DFT results

[optB88-vdW//rev-vdW-DF2] reaction NH* → H* + N* on Si/Ti-terminated C54-TiSi2(131) (axes a < b < c) (remark: the same calculation in rev-vdW-DF2 missed its lab check): energy barrier for the surface reaction from the adsorbed initial state = 1.64 eV
[r2SCAN+rVV10//rev-vdW-DF2] elementary step CO2* + * → CO* + O* on Rh(111) (remark: the same calculation in rev-vdW-DF2 missed its lab check; the slab's lower magnetic state isn't used): energy barrier for the surface reaction from the adsorbed initial state = 0.42 eV, ETS relative to the gas-phase reactant = 0.15 eV
[r2SCAN+rVV10//rev-vdW-DF2] reaction Al(CH3CH(CH2)CH3)2(iPr-amd)* → Al(CH3CH(CH2)CH3)2* + iPr-amd* on Al-terminated θ-CuAl2(001), iPr-amd: N,N'-diisopropylacetamidinate (remark: the same calculation in rev-vdW-DF2 missed its lab check): energy barrier for the surface reaction from the adsorbed initial state = 0.48 eV, ETS relative to the gas-phase reactant = -0.62 eV
[r2SCAN+rVV10//rev-vdW-DF2] elementary step Al(CH3)3F* + * → Al(CH3)3* + F* on Mo(111) (remark: the same calculation in rev-vdW-DF2 missed its lab check; the saddle is mainly another motion than the bond's breaking): energy barrier for the surface reaction from the adsorbed initial state = 0.16 eV
[rev-vdW-DF2] reaction Ru(dmbd)(CO)2* → Ru(dmbd)(CO)* + CO* on Ru(0001), dmbd: 2,3-dimethylbutadiene (remark: this method missed its lab check): energy barrier for the surface reaction from the adsorbed initial state = 0.44 eV
[RPBE//rev-vdW-DF2] *CCN → *C2 + *N on the Al/Ni-terminated NiAl(110) facet: energy barrier for the surface reaction from the adsorbed initial state = 2.34 eV
[rev-vdW-DF2] reaction AlH3(N(CH3)3)* → AlH2(N(CH3)3)* + H* on Ir(111) precovered with 11.6 F per nm², surface cell area 1.03 nm² (remark: this method missed its lab check on clean surfaces' barriers; it may split as it lands; the saddle has no imaginary mode on a rigid slab): energy barrier for the surface reaction from the adsorbed initial state = 0.15 eV
[RPBE//rev-vdW-DF2] *CH3C(CH2)CH3 → *CH3C(CH)CH3 + *H on the Al/Co-terminated CoAl(110) facet: energy barrier for the surface reaction from the adsorbed initial state = 0.38 eV, ETS relative to the gas-phase reactant = 0.30 eV